First-principles data

NiAs-type TiS, Ag incorporated on the Ti sublattice (Ag_Ti), sublattice concentration 1/18 by TM -> density of states within about 0.4 eV of the Fermi level 0.660 states/eV per atom
Ga4Pd3Ba in P4/mmm, Zn incorporated on the Ga sublattice (Zn_Ga), sublattice concentration 1/16 by HSE06 -> density of states within about 0.4 eV of the Fermi level 0.367 states/eV per atom
Pt4ScMgSi2 in Amm2 by TM -> density of states within about 0.4 eV of the Fermi level 0.308 states/eV per atom
PbPt5Si in P4/mmm, neutral Pt vacancy defect (Vac_Pt) (11-fold site), simulation box of 28 atoms by r2SCAN+rVV10 -> density of states within about 0.4 eV of the Fermi level 0.219 states/eV per atom
Mg2CuGa8 in Cmmm, Sn substituting for Ga (site 2 of 3), 1 in 24 by mBEEF -> density of states within about 0.4 eV of the Fermi level 0.345 states/eV per atom
AsP in P3m1, neutral P vacancy defect (Vac_P), simulation box of 36 atoms by rVV10 -> density of states within about 0.4 eV of the Fermi level 0.221 states/eV per atom
Fe3Co4Ge in P4/mmm by PBEsol -> density of states within about 0.4 eV of the Fermi level 0.868 states/eV per atom, spin polarisation near the Fermi level -55.20 %, largest spin moment on one atom 2.812 μB
ZnTi3N in P6_3/mmc, neutral antisite N on the Zn sublattice (N_Zn), simulation box of 30 atoms by r2SCAN -> density of states within about 0.4 eV of the Fermi level 0.526 states/eV per atom
Pd9WMg2 in P4/mmm by r2SCAN -> density of states within about 0.4 eV of the Fermi level 0.618 states/eV per atom
CaCu5-type Ni5La by rSCAN -> density of states within about 0.4 eV of the Fermi level 0.883 states/eV per atom, spin polarisation near the Fermi level -49.60 %, largest spin moment on one atom 0.424 μB
RhCoCa3O6 in R-3c, neutral antisite Ca on the Co sublattice (Ca_Co), simulation box of 44 atoms by r2SCAN+rVV10 (remark: doubtful: the run may have ended in a false, metastable or unconverged electronic or spin state) -> density of states within about 0.4 eV of the Fermi level 0.364 states/eV per atom, spin polarisation near the Fermi level -70.33 %
Al12Ru in Im-3, neutral Al vacancy defect (Vac_Al), simulation box of 26 atoms by r2SCAN+rVV10+SOC -> density of states within about 0.4 eV of the Fermi level 0.276 states/eV per atom
CaRu6P4 in P-6m2, Se substituting for P (9-fold site), 1 in 12 by optB88-vdW -> density of states within about 0.4 eV of the Fermi level 0.559 states/eV per atom
Ni3MnCa2As4 in C222 by r2SCAN -> density of states within about 0.4 eV of the Fermi level 0.417 states/eV per atom, spin polarisation near the Fermi level 10.88 %, largest spin moment on one atom 3.864 μB
MoTaC2 in P-6, neutral Mo vacancy defect (Vac_Mo) (3-fold site), simulation box of 36 atoms by SCAN -> density of states within about 0.4 eV of the Fermi level 0.301 states/eV per atom
Co4Hf3Ge4 in Immm by r2SCAN -> density of states within about 0.4 eV of the Fermi level 0.626 states/eV per atom